Calculated properties

## Cu2ZnSiSeS3 (space group Cm), at 300 K
r²SCAN results
median heat-carrier MFP: 160 nm
median vg (heat carriers): 2.8 km s⁻¹
median phonon scattering time for heat-carrying modes: 59 ps

## PdCuAsO (space group P4/nmm), at 300 K
r²SCAN results
median heat-carrier MFP: 11 nm
median vg (heat carriers): 2.6 km s⁻¹
median phonon scattering time for heat-carrying modes: 4.5 ps

## LaSeCl (space group Pnma), at 600 K
r2SCAN+rVV10 results
median heat-carrier MFP: 7.1 nm
median vg (heat carriers): 2.2 km s⁻¹
median phonon scattering time for heat-carrying modes: 3.0 ps

## Yb(SeO3)Cl (space group Pnma), at 300 K
r²SCAN results
median heat-carrier MFP: 13 nm
median vg (heat carriers): 2.2 km s⁻¹
median phonon scattering time for heat-carrying modes: 4.7 ps

## PdGeF6 (space group P-31c), at 600 K
r²SCAN results
median heat-carrier MFP: 21 nm
median vg (heat carriers): 2.6 km s⁻¹
median phonon scattering time for heat-carrying modes: 6.9 ps

## YScV2O8 (space group I-4m2), at 300 K
r²SCAN results
median heat-carrier MFP: 5.0 nm
median vg (heat carriers): 3.0 km s⁻¹
median phonon scattering time for heat-carrying modes: 1.4 ps

## SrMn2(PO4)2 (space group R-3), at 300 K
r2SCAN+U results
median heat-carrier MFP: 3.2 nm
median vg (heat carriers): 2.3 km s⁻¹
median phonon scattering time for heat-carrying modes: 1.3 ps

## ZrGeO4 (space group I41/amd), at 600 K
r²SCAN results
median heat-carrier MFP: 14 nm
median vg (heat carriers): 3.7 km s⁻¹
median phonon scattering time for heat-carrying modes: 3.7 ps